Simulation summary

unfunctionalized NiAl(110), ordered monolayer of the thiol C6HF5S (R-SH → RS* + ½ H2, R = pentafluorophenyl)
functional: BEEF-vdW on rev-vdW-DF2 geometries
remark: this kind of calculation missed its lab check
grafting density giving the lowest per-molecule energy (of 2.89, 3.46 and 4.33): 3.46 molecules/nm²